First-principles data

Compound	Space group	Case	Functional	Remark	Result
trigonal Ag1 As2 Na1 Th1	P-3m1, No. 164	-	HSEsol, of the electrons alone, at long wavelengths	-	birefringence 0.563; refractive index 3.358
orthorhombic Au1 Ra1	Cmcm, No. 63	-	r2SCAN	-	shear modulus 13 GPa; Young's modulus 34 GPa
YTiRuO6	P21/m	-	r2SCAN	-	lowest optical vibration at Γ 65 cm⁻¹
orthorhombic Bi2 Ca1 Mg4 Sn1	Amm2, No. 38	-	AMSET without the carriers' screening of phonons (r2SCAN's bands fitted to HSE06's, with spin-orbit coupling)	-	share of polar phonons in the pure crystal's scattering of electrons at 900 K 91 %; ratio of the best axis's peak power factor with electrons at 900 K by AMSET to the worst axis's at that doping 8.9; peak power factor with electrons at 900 K by AMSET along the best axis 36.5 μW/(cm K²); conductivity with 10¹⁹ electrons per cm³ at 900 K by AMSET 143 S/cm; mobility with 10¹⁹ electrons per cm³ at 900 K by AMSET 36 cm²/(V s)
rhombohedral Cu2 S4 Sn1	R-3m, No. 166	-	r2SCAN	-	shear modulus 32 GPa; Young's modulus 84 GPa
tetragonal Be2 Hf2 In1 Ir5	P4/mbm, No. 127	-	r2SCAN	-	net magnetic moment 0.00 μB per atom
cubic Ba1 K1 Nb1 O6 Sn1	F-43m, No. 216	-	r2SCAN	-	net magnetic moment 0.00 μB per atom
Sr4SnO6	R-3c	-	full matrix elements in PBEsol, on HSE06's bands	-	electron mobility from full matrix elements 83 cm²/(V s)
Fe2GaAs2	Pm	double counting: fixed, bands: r2scan, kelvin: 600, wavelength: 5000	r2SCAN+DMFT at 600 K with no U on the anions and a fixed double counting	-	paramagnet's gap in DMFT's optics 0.0 eV; reflectance at 5000 nm by DMFT 79 %; absorption coefficient at 5000 nm by DMFT 21.5 per μm; weight of the conductivity under 0.5 eV by DMFT, as a share of the bands' 86 %; solar absorptance of a flat surface by DMFT 44 %; daylight transmittance of a metal's 10 nm film by DMFT 30 %
Ca2NbO4	Pbam	(101) surface	r2SCAN	-	surface energy 0.96 J/m²
triclinic Ga4 Ge1 Hf1 O14 Sn2	P1, No. 1	-	HSE06	-	computed band gap 4.15 eV
tetragonal Hg1 Mg2 Te3	I-4m2, No. 119	-	HSE06 with spin-orbit coupling where it matters, averaged at 300 K, over all directions	-	mean hole mass in HSE06 0.71 mₑ
rhombohedral Mo3 P2 Te2	R3m, No. 160	spin-orbit: if heavy	the Boltzmann equation for a metal (r2SCAN, scaled by Ziman's formula, with PBEsol's spin-orbit correction)	-	phonon-limited resistivity at 77 K by Ziman's formula in r2SCAN, with any correction for spin-orbit coupling 4.79 μΩ cm
orthorhombic As1 Cs1 Ga2 O9 Rb1 Ta1	P212121, No. 19	-	r2SCAN	-	density 4.64 g/cm³; energy above competing phases 39 meV/atom; cohesive energy 5.09 eV/atom
triclinic Cl20 S30 Sn20 Te9	P1, No. 1	gap: HSE06, wavelength: 193, period: 100, width: 30, height: 150	Meep, on r2SCAN+rVV10 with the gap of HSE06	-	wire-grid extinction ratio at 193 nm 32.2 dB; wire-grid transmittance at 193 nm 27 %
tetragonal O4 Pa1 Y1	I41/amd, No. 141	(112) slab	r2SCAN	-	surface energy 0.95 J/m²
Be7B3	Im-3m	-	r2SCAN	-	formation energy 0.15 eV per atom
3R-Nb2CS2	-	(0001) slab	r2SCAN	-	work function 5.77 eV
HgZnI4	I-4	-	r2SCAN	-	formation energy -0.54 eV per atom
CaGa2O4	Cmcm	-	r2SCAN	-	density 5.56 g/cm³; energy above competing phases 48 meV/atom; cohesive energy 5.11 eV/atom
monoclinic Li1 O8 Sb3	P21/c, No. 14	-	r2SCAN	-	density 6.22 g/cm³; energy above competing phases 22 meV/atom; cohesive energy 4.30 eV/atom
AlAs7	P213	-	r2SCAN+rVV10	-	formation energy 0.02 eV per atom
ZnBeS2	I-42d	bands: hse06, direction: fastest, kelvin: 300, field: 100, length: 50	ensemble Monte Carlo (on r2SCAN's valleys corrected by HSE06)	-	maximum drift velocity of electrons 1.47 10⁷ cm/s; field at which electrons reach 90% of their maximum velocity 120 kV/cm; fall of the electrons' velocity between the field of its maximum and twice that field 13 %; drift velocity of electrons at 100 kV/cm 1.23 10⁷ cm/s; mean energy of electrons at 100 kV/cm 0.084 eV; mean velocity of electrons over their first 50 nm at 100 kV/cm 1.17 10⁷ cm/s
rhombohedral Be1 Cr3 Tc1	R3m, No. 160	-	HSE06	-	computed least direct gap 0.38 eV
tetragonal Ag3 Li2	I4/mmm, No. 139	-	r2SCAN	-	density 7.04 g/cm³; energy above competing phases 21 meV/atom; cohesive energy 2.48 eV/atom; states at Fermi level 0.26 per eV per atom
monoclinic H5 Ho1 Ni1 Sr1	P21/c, No. 14	-	r2SCAN	4f moments left out	net magnetic moment 0.00 μB per atom
orthorhombic Ba1 Cu2 Ge1 Te4	Ama2, No. 40	-	HSE06	-	computed band gap 0.47 eV
rhombohedral In1 Sc1 Se2	R-3m, No. 166	temperature: 600, bands: hse06, carriers: holes, doping: 19	r2SCAN's bands fitted to HSE06's (with spin-orbit coupling)	-	band gap of the bands used, in HSE06 with spin-orbit coupling 0.45 eV
orthorhombic Ga2 Hf1 Mo1 Ta8	Cccm, No. 66	-	r2SCAN	-	density 14.69 g/cm³; energy above competing phases 161 meV/atom; cohesive energy 6.85 eV/atom; states at Fermi level 0.98 per eV per atom
tetragonal Al1 Co4 Fe5	P4/m, No. 83	-	r2SCAN	-	density 7.90 g/cm³; energy above competing phases 15 meV/atom; cohesive energy 4.82 eV/atom; states at Fermi level 0.36 per eV per atom
Ba4SnP4	P-43n	-	r2SCAN+rVV10	-	formation energy -1.14 eV per atom
cubic Fe5 O7	F-43m, No. 216	-	r2SCAN+U	-	largest atomic moment 3.98 μB; magnetisation 1.04 T; lead of parallel spins over the best other order -157 meV per magnetic atom